DFT results

| compound | space group | theory | result |
|---|---|---|---|
| CuSbF5 | C2/c | r²SCAN+U+rVV10 | maximum spin moment within an atomic sphere 0.80 μB; mean spin-splitting energy over the uppermost 1 eV of the occupied bands 0.045 eV; avg. spin splitting (CBM to CBM + 1 eV) 0.020 eV; stabilization energy of the best altermagnetic state over the best competing magnetic state -0.1 meV per magnetic atom |
| WFe2Pt | P4/mmm | DFT (r2SCAN) | maximum spin moment within an atomic sphere 2.47 μB; stabilization energy of the best altermagnetic state over the best competing magnetic state -63 meV per magnetic atom |
| ZnRuMn2N | P4/mmm | DFT (r2SCAN) | maximum spin moment within an atomic sphere 3.01 μB; stabilization energy of the best altermagnetic state over the best competing magnetic state -88 meV per magnetic atom |
| InFeLiF6 | P42nm | r²SCAN+U | maximum spin moment within an atomic sphere 3.47 μB; stabilization energy of the best altermagnetic state over the best competing magnetic state -0.6 meV per magnetic atom |
| Mn9Nb2Sc | C2/m | DFT (r2SCAN) | maximum spin moment within an atomic sphere 3.41 μB |
| C4H16Fe3N4Se4 | C2/c | r²SCAN+rVV10 | maximum spin moment within an atomic sphere 3.37 μB; stabilization energy of the best altermagnetic state over the best competing magnetic state -16 meV per magnetic atom |
| Zn3Pt12Ni | P4/mmm | DFT (r2SCAN) | maximum spin moment within an atomic sphere 0.99 μB |
| PtVTa2 | Ama2 | DFT (r2SCAN) | maximum spin moment within an atomic sphere 0.96 μB; mean spin-splitting energy over the uppermost 1 eV of the occupied bands 0.127 eV; avg. spin splitting (CBM to CBM + 1 eV) 0.12 eV; max. current spin polarization P_max 26 %; stabilization energy of the best altermagnetic state over the best competing magnetic state 2.6 meV per magnetic atom |
| Tl3Ce2MnSe6 | C2/m | r²SCAN+rVV10 | maximum spin moment within an atomic sphere 4.45 μB |
| Mo3Cr2MnB4 | Amm2 | DFT (r2SCAN) | maximum spin moment within an atomic sphere 2.79 μB |
| OsBr6Cl2 | P21/c | r²SCAN+rVV10 | maximum spin moment within an atomic sphere 1.05 μB; stabilization energy of the best altermagnetic state over the best competing magnetic state -11 meV per magnetic atom |
| Fe3CrAs4 | Pm | DFT (r2SCAN) | maximum spin moment within an atomic sphere 2.58 μB |